DFT results

According to DFT-r2SCAN, a N–La defect pair (N_O–La_Hf) in zircon-type HfO4Si (charge 0, Cs symmetry, atom: the defect's N, with 1 Si, 1 Hf and 1 La as neighbours) has an ω_E (stiffest axis, all other atoms clamped) of 753 cm-1, a single-atom vibrational frequency along the axis of intermediate stiffness with all other atoms frozen of 399 cm-1 and a lowest vibrational wavenumber from the single-atom partial Hessian (all other atoms frozen) of 261 cm-1.
At the RPBE at r2SCAN's lattice level, a Zr–Si defect pair (Zr_Al–Si_Al) in alpha-Al2O3 (charge 0, C3 symmetry, atom: the defect's Si, with 3 O as neighbours) shows an ω_E (stiffest axis, all other atoms clamped) of 528 cm-1.
At the DFT-r2SCAN level, a H–O defect pair (H_i–O_Se) in 2H-Se2W [P63/mmc, No. 194] (2H polytype, at the measured lattice, charge 0, C3v symmetry, atom: the defect's H, with 1 O as neighbours) (remark: a nearby empty level may soften the modes too much) shows an ω_E (stiffest axis, all other atoms clamped) of 3213 cm-1, a single-atom vibrational frequency along the axis of intermediate stiffness with all other atoms frozen of 729 cm-1 and a lowest vibrational wavenumber from the single-atom partial Hessian (all other atoms frozen) of 723 cm-1.
According to DFT-r2SCAN, a H–Al defect pair (H_i–Al_Hf) in HfO2 [Pca21, No. 29] (charge 0, C1 symmetry, atom: the defect's H, with 1 O and 1 Hf as neighbours) has an ω_E (stiffest axis, all other atoms clamped) of 3358 cm-1, a single-atom vibrational frequency along the axis of intermediate stiffness with all other atoms frozen of 1076 cm-1 and a lowest vibrational wavenumber from the single-atom partial Hessian (all other atoms frozen) of 608 cm-1.
At the PBEsol at r2SCAN's lattice level, a F–B defect pair (F_O–B_Be) in wurtzite BeO [P63mc, No. 186] (charge -1, C1 symmetry, atom: the defect's B, with 2 O and 2 Be as neighbours) shows an ω_E (stiffest axis, all other atoms clamped) of 851 cm-1.
According to PBEsol at r2SCAN's lattice, a S–Be defect pair (S_O–Be_Ga) in β-Ga2O3 (charge -1, at a 4-fold site of Ga and a 3-fold site of O, Cs symmetry, atom: the defect's Be, with 3 O and 1 S as neighbours) has an ω_E (stiffest axis, all other atoms clamped) of 716 cm-1.
According to PBEsol at r2SCAN's lattice, vanadium substituting for Si neighboring P substituting for C in 4H-CSi [P63mc, No. 186] (4H polytype, charge 0, C3v symmetry, atom: the defect's P, with 3 Si and 1 V as neighbours) has an ω_E (stiffest axis, all other atoms clamped) of 437 cm-1.
At the DFT-r2SCAN level, a N–F defect pair (N_O–F_O) in hexagonal La2O3 (charge 0, at a 6-fold site of O and a 4-fold site of O, Cs symmetry, atom: the defect's N, with 4 La as neighbours) shows an ω_E (stiffest axis, all other atoms clamped) of 499 cm-1, a single-atom vibrational frequency along the axis of intermediate stiffness with all other atoms frozen of 476 cm-1 and a lowest vibrational wavenumber from the single-atom partial Hessian (all other atoms frozen) of 408 cm-1.